DFT results

Formula  Symmetry  System  Method  Seebeck coefficient at 600 K (doping 1e+18 per cm³) [μV/K]  Seebeck coefficient at 600 K (doping 1e+19 per cm³) [μV/K]  Seebeck coefficient at 600 K (doping 1e+20 per cm³) [μV/K]  Seebeck coefficient at 600 K (doping 1e+21 per cm³) [μV/K]
LaPO4  P21/c  holes  HSE06 + SOC  761  562  366  179
Y3AlC3  Pmma  holes  HSE06 + SOC  -1  -1  -1  -5
cubic spinel ZnAl2S4  -  hole transport  r²SCAN + SOC  753  555  357  160
triclinic C2H8NNaO6P2  P-1, triclinic  electrons as charge carriers  r²SCAN + SOC  -555  -358  -173  -40